Simulation summary

LDA run on Sn4GeTe5 [I4, No. 79], (1 1 0) facet, thickness t = 13.9 Å finished: CBM depth below vacuum = 3.9 eV
r²SCAN+SOC run on Ca5Zn4Ga [P4/mmm], (101) surface, 7.1 Å film (remark: doubtful: it includes the strain energy of another functional's geometry) finished: surface energy per unit area = 0.9 J m⁻²
r²SCAN+SOC run on BaTaRuAs2 [I-4m2, No. 119], point defect Sb_{As}, substitution level 1/10 (remark: doubtful: it includes the strain energy of another functional's geometry) finished: substitution energy E_sub = 1.0 eV
r2SCAN run on Y6NiGe2 [P-62m, No. 189] finished: atomic volume = 25 Å³/atom
HSE06 run on Mo2C [P-31m, No. 162] finished: density of electronic states g(E) within roughly 0.4 eV on either side of the Fermi level = 0.498 states/eV per atom
r2SCAN run on rock-salt YSe [Fm-3m], (001) surface, 11.4 Å film finished: vacuum work function = 2.8 eV
MACE-MPA-0 (machine-learned potential) run on SrAu2In [P63/mmc, No. 194] finished: compression modulus = 45 GPa
PBEsol run on Cs3RbPd2Se4 [Cm] finished: compression modulus = 29 GPa
PBEsol+DMFT run on Cu4NiSi2S7 [P1], Ga substituting for Si, 1 in 4 finished: largest lasting magnetic moment of any d shell in the paramagnetic regime = 0.628 Bohr magnetons, largest unscreened (instantaneous) d-shell local moment = 1.084 Bohr magnetons
GAM run on Rb4KF5 [I4/mmm] finished: electron effective mass = 0.49 m_0
PET-OMAD-S (machine-learned potential) run on Ta3Al2 [P4/mbm, No. 127] finished: lowest ω_opt(Γ) (< 0 if imaginary) = 81.35 cm⁻¹
r2SCAN run on Ca2CoMoO6 [I4/m, No. 87] (remark: doubtful: two programs disagree under PBEsol) finished: spin polarization ratio near the Fermi energy = -95.14 %
WC run on WN2 [Fd-3m, No. 227], point defect Nb_{W}, substitution level 1/8 finished: substitution energy E_sub = 0.2 eV
LDA run on Ta2MoFe [Fm-3m, No. 225], (1 1 0) facet, thickness t = 4.4 Å (remark: doubtful: it includes the strain energy of another functional's geometry) finished: surface energy per unit area = 2.9 J m⁻²
PBEsol run on Cs2AsF5 [I4mm, No. 107], (1 0 0) facet, thickness t = 13.2 Å finished: CBM depth below vacuum = 1.7 eV
MACE-MPA-0 (machine-learned potential) run on Pd12Ag3Cu [P4/mmm], neutral Ag vacancy (site 1 of 2), 32-atom cell, from the pure elements finished: defect formation energy = 1.4 eV